Crystal	Symmetry	Theory	Remark	Highest zone-center phonon [cm⁻¹]
L10 CoPt	P4/mmm	PBEsol	without LO-TO splitting	224